Calculated properties

The (1 0 3) surface plane of V₃Mn₂Ru [P4/mmm, tetragonal] (V₃Mn₂Ru-terminated, with V₃Mn₂Ru beneath) was studied in r²SCAN, where its isotropic part of the surface stress tensor (positive for tension) equals 0.4 N/m.
The (101) surface of ScRh2Si2 [I4/mmm] (ending in half a plane of Sc over Rh) was studied in r²SCAN, where its isotropic part of the surface stress tensor (positive for tension) equals 0.1 N/m.
The (0 0 1) surface plane of BaAgScTe₃ [P2₁/m, monoclinic] (Te-terminated, with Te and Sc beneath) was studied in r2SCAN+rVV10, where its isotropic part of the surface stress tensor (positive for tension) equals 1.1 N/m.
The (1 0 0) surface plane of LaMg₂Ni₂ [C2/m, monoclinic] (terminated by half a plane of La, with Mg beneath) was studied in r²SCAN, where its isotropic part of the surface stress tensor (positive for tension) equals 0.7 N/m.
Within r2SCAN+U+rVV10, the (0 0 1) surface plane of Rb₂MnCl₄ [I4/mmm, tetragonal] (Cl-terminated, with Rb beneath) is found to have an isotropic part of the surface stress tensor (positive for tension) of 0.1 N/m.
Within r²SCAN, the (0001) surface plane of Fe₃Ga₂ [R3̄m, rhombohedral] (terminated by half a plane of Fe, with Ga beneath) is found to have an isotropic part of the surface stress tensor (positive for tension) of 1.9 N/m.
The (0001) surface plane of Cu₂Cr₃GeS₈ [R3̄m, rhombohedral] (terminated by half a plane of Ge, with Cu beneath) was studied in r²SCAN, where its isotropic part of the surface stress tensor (positive for tension) equals 0.0 N/m.
Within r²SCAN, the (101̄1) surface plane of Y₂Mg₁₇ [R3̄m, rhombohedral] (terminated by half a plane of Mg, with 2 Mg, Y, 2 Mg, Mg and Mg beneath) is found to have an isotropic part of the surface stress tensor (positive for tension) of 0.4 N/m.
Within r²SCAN, the (1 0 0) surface plane of Y₆Ag₅Au [Cmmm, orthorhombic] (Y₆Ag₅Au-terminated, with Y₆Ag₅Au beneath) is found to have an isotropic part of the surface stress tensor (positive for tension) of 1.0 N/m.
Within r²SCAN, the (10-10) surface of Ti6Pb2O [P-3m1] (ending in TiPb over 2 Ti) is found to have an isotropic part of the surface stress tensor (positive for tension) of 1.6 N/m.
The (1 0 1̄) surface plane of Ca₂MnNbO₆ [P2₁/c, monoclinic] (terminated by 2 O, with O beneath) was studied in r²SCAN, where its isotropic part of the surface stress tensor (positive for tension) equals 1.8 N/m.
The (2 0 1̄) surface plane of Tl₂Sn₂S₃ [C2/c, monoclinic] (TlSnS-terminated, with S beneath) was studied in r2SCAN+rVV10, where its isotropic part of the surface stress tensor (positive for tension) equals 0.3 N/m.
Within r²SCAN, the (100) surface of NaYTiO4 [Pbcm] (ending in Na over O) is found to have an isotropic part of the surface stress tensor (positive for tension) of 0.5 N/m.
The (1 0 0) surface plane of CsSbS₂ [P2₁/c, monoclinic] (Cs-terminated, with S beneath) was studied in r2SCAN+rVV10, where its isotropic part of the surface stress tensor (positive for tension) equals 0.3 N/m.
The (1 1 1) surface plane of Sc₃GaN [Pm3̄m, cubic] (terminated by half a plane of N, with Sc₃Ga beneath) was studied in r²SCAN, where its isotropic part of the surface stress tensor (positive for tension) equals 0.8 N/m.
The (0001) surface plane of Ti₅Si₃B [P6₃/mcm, hexagonal] (terminated by half a plane of Ti₂B, with Ti₃Si₃ beneath) was studied in r²SCAN, where its isotropic part of the surface stress tensor (positive for tension) equals 0.9 N/m.
Within r2SCAN+rVV10, the (011̄2) surface plane of Na₂Sn(OH)₆ [R3̄, rhombohedral] (H-terminated, with O and Na beneath) is found to have an isotropic part of the surface stress tensor (positive for tension) of 0.3 N/m.
Within r2SCAN+rVV10, the (1 0 1̄) surface plane of Sr₃Ge₂As₄ [P2₁/c, monoclinic] (Ge-terminated, with GeAs beneath) is found to have an isotropic part of the surface stress tensor (positive for tension) of 0.4 N/m.
Within r2SCAN+rVV10, the (0 1 0) surface plane of CuCdAlTe₃ [Cm, monoclinic] (CuCdAlTe₃-terminated, with CuCdAlTe₃ beneath) is found to have an isotropic part of the surface stress tensor (positive for tension) of 0.4 N/m.
The (001) surface of NbNiGe [Pnma] (ending in Ni over Ge) was studied in r²SCAN, where its isotropic part of the surface stress tensor (positive for tension) equals 2.3 N/m.
The (1 0 1) surface plane of DyCr₂Si₂ [I4/mmm, tetragonal] (terminated by half a plane of Dy, with Cr beneath) was studied in r²SCAN, where its isotropic part of the surface stress tensor (positive for tension) equals -0.1 N/m.
The (0 0 1) surface plane of C₂H₂AgClN₂S₂ [P2₁2₁2₁, orthorhombic] (S-terminated, with Ag beneath) was studied in r2SCAN+rVV10, where its isotropic part of the surface stress tensor (positive for tension) equals -0.5 N/m.
Within r²SCAN, the (001) surface of Mg2Zn3SeS4 [I-4m2] (ending in half a plane of Zn over S, Zn, S and Mg) is found to have an isotropic part of the surface stress tensor (positive for tension) of -0.5 N/m.
Within r2SCAN+rVV10, the (213̄0) surface plane of wurtzite GaSb (GaSb-terminated, with GaSb beneath) is found to have an isotropic part of the surface stress tensor (positive for tension) of 0.4 N/m.